Simulation summary

Q: What does DFT (r2SCAN) give for a neutral Ir vacancy (11-fold site) in ZrIr (P21/m) (32-atom cell)?
A: The electronic density of states near the Fermi level (within about 0.4 eV) is 0.443 states/eV per atom.

Task: estimate the MS-PBEl result for a neutral Al vacancy (site 1 of 3) in AgAl6 (I4/mmm) (35-atom cell) (remark: doubtful).
Answer: electronic density of states near the Fermi level (within about 0.4 eV) 0.327 states/eV per atom

Task: estimate the DFT (r2SCAN) result for Co_Ru (site 1 of 2) in tetragonal Ru4RhAl5 (P4/mmm) (1 in 16).
Answer: electronic density of states near the Fermi level (within about 0.4 eV) 0.594 states/eV per atom

Task: estimate the DFT (r2SCAN) result for As_Se (site 3 of 4) in trigonal NbWS2Se2 (P3m1) (1 in 16) (remark: doubtful: the cells may differ in a second way, such as a distortion that only some of them made, so their differences needn't come from the stated change).
Answer: electronic density of states near the Fermi level (within about 0.4 eV) 0.366 states/eV per atom

Q: What does DFT-PBEsol give for a neutral Ag vacancy (12-fold site) in CaAg4P2 (Cmmm) (35-atom cell)?
A: The electronic density of states near the Fermi level (within about 0.4 eV) is 0.251 states/eV per atom.

Q: What does hybrid DFT (HSE06) give for La6IrCo (R-3)?
A: The electronic density of states near the Fermi level (within about 0.4 eV) is 0.862 states/eV per atom.

Q: What does DFT-PBEsol give for hexagonal Hf5Si3 (P6_3/mcm)?
A: The electronic density of states near the Fermi level (within about 0.4 eV) is 0.482 states/eV per atom.

Q: What does DFT (LDA) give for CsCl-type RhIn (Pm-3m)?
A: The electronic density of states near the Fermi level (within about 0.4 eV) is 0.522 states/eV per atom.

Q: What does hybrid DFT (HSE06) give for orthorhombic IrCo2Al4 (Cmmm)?
A: The electronic density of states near the Fermi level (within about 0.4 eV) is 0.299 states/eV per atom, the polycrystalline shear modulus in the Voigt-Reuss-Hill approximation is 97.24 GPa, the Hill Young's modulus E_H is 247.1 GPa, the Poisson's ratio (Hill) is 0.271, the aggregate compressional wave velocity V_P is 6.446 km/s and the polycrystalline transverse sound velocity is 3.615 km/s.

Task: estimate the rSCAN result for orthorhombic ZrMoSi (Pnma).
Answer: electronic density of states near the Fermi level (within about 0.4 eV) 0.439 states/eV per atom

Task: estimate the hybrid DFT (HSE06) result for In4Ga3Te6Se (P-1).
Answer: electronic density of states near the Fermi level (within about 0.4 eV) 0.402 states/eV per atom

Task: estimate the DFT (r2SCAN) result for P_N (site 1 of 2) in rhombohedral HfNb4MoN6 (R3) (1 in 24).
Answer: electronic density of states near the Fermi level (within about 0.4 eV) 0.204 states/eV per atom

Task: estimate the r2SCAN+SOC result for Sc_i (q = 0) in orthorhombic Sc5Pd2As (Fmmm) (32-atom cell).
Answer: electronic density of states near the Fermi level (within about 0.4 eV) 0.858 states/eV per atom

Task: estimate the r2SCAN+rVV10 result for YNiGe (Pnma).
Answer: electronic density of states near the Fermi level (within about 0.4 eV) 0.533 states/eV per atom

Task: estimate the hybrid DFT (HSE06) result for LaNiN (P42/mmc).
Answer: electronic density of states near the Fermi level (within about 0.4 eV) 0.169 states/eV per atom, polycrystalline shear modulus in the Voigt-Reuss-Hill approximation 50.43 GPa, Hill Young's modulus E_H 134.0 GPa, C11 261.3 GPa, C12 79.83 GPa and C13 70.73 GPa

Task: estimate the DFT (r2SCAN) result for Sc_Hf in trigonal HfSn3S7Te (P3m1) (1 in 4).
Answer: electronic density of states near the Fermi level (within about 0.4 eV) 0.174 states/eV per atom

Q: What does DFT (r2SCAN) give for tetragonal Sc2RhIn8 (P4/mmm)?
A: The electronic density of states near the Fermi level (within about 0.4 eV) is 0.367 states/eV per atom.

Q: What does DFT (LDA) give for rock salt ScP (Fm-3m)?
A: The electronic density of states near the Fermi level (within about 0.4 eV) is 0.148 states/eV per atom.

Task: estimate the rev-vdW-DF2 result for Cu_Ca (q = 0) in hexagonal Ca2Cu2PAs (P-6m2) (24-atom cell).
Answer: electronic density of states near the Fermi level (within about 0.4 eV) 0.143 states/eV per atom

Q: What does hybrid DFT (HSE06) give for a neutral U vacancy in UCu5 (F-43m) (24-atom cell)?
A: The electronic density of states near the Fermi level (within about 0.4 eV) is 0.374 states/eV per atom, the near-E_F spin polarization is 11.33 % and the maximum spin magnetic moment on a single atom is 1.920 Bohr magnetons.

Q: What does DFT-PBEsol give for Ni substituting for Co (site 1 of 2) in Ta2Ru3Co3 (Pmm2) (1 in 12)?
A: The electronic density of states near the Fermi level (within about 0.4 eV) is 1.094 states/eV per atom.

Q: What does DFT-PBEsol give for Mn_Ta (q = 0) in rhombohedral Mg4Ta3MnN8 (R-3m) (32-atom cell)?
A: The electronic density of states near the Fermi level (within about 0.4 eV) is 0.325 states/eV per atom, the near-E_F spin polarization is -45.49 %, the total spin moment per cell is 5.52 Bohr magnetons and the maximum spin magnetic moment on a single atom is 1.959 Bohr magnetons.

Q: What does DFT-PBEsol give for Cu substituting for Ir (site 5 of 5) in Nb5Ir7 (Pmm2) (1 in 14)?
A: The electronic density of states near the Fermi level (within about 0.4 eV) is 0.814 states/eV per atom.

Q: What does hybrid DFT (HSE06) give for hexagonal Ti3Se4 (P6_3/m)?
A: The electronic density of states near the Fermi level (within about 0.4 eV) is 0.346 states/eV per atom.

Task: estimate the DFT (LDA) result for hexagonal CoNiAl6 (P-6m2).
Answer: electronic density of states near the Fermi level (within about 0.4 eV) 0.337 states/eV per atom

Task: estimate the OFR2 result for tetragonal ZrNi2Si2 (I4/mmm).
Answer: electronic density of states near the Fermi level (within about 0.4 eV) 0.609 states/eV per atom

Q: What does DFT-PBEsol give for Fe_Mn in tetragonal V2MoMn (P4/mmm) (1 in 8)?
A: The electronic density of states near the Fermi level (within about 0.4 eV) is 0.632 states/eV per atom.

Q: What does r2SCAN+rVV10 give for Pd_Pt in cubic CaLaPt4 (F-43m) (1 in 16)?
A: The electronic density of states near the Fermi level (within about 0.4 eV) is 0.556 states/eV per atom.

Q: What does OFR2 give for Au2CuSn3 (Cmcm)?
A: The electronic density of states near the Fermi level (within about 0.4 eV) is 0.373 states/eV per atom.

Task: estimate the DFT (r2SCAN) result for Si_Pd in trigonal TiPdGe (P31m) (1 in 9).
Answer: electronic density of states near the Fermi level (within about 0.4 eV) 0.637 states/eV per atom

Task: estimate the r2SCAN+rVV10 result for Rh7In (Fm-3m).
Answer: electronic density of states near the Fermi level (within about 0.4 eV) 1.004 states/eV per atom

Q: What does r2SCAN+SOC give for a neutral Ge-on-Si antisite in CaAg2GeSi (I4mm) (25-atom cell)?
A: The electronic density of states near the Fermi level (within about 0.4 eV) is 0.295 states/eV per atom.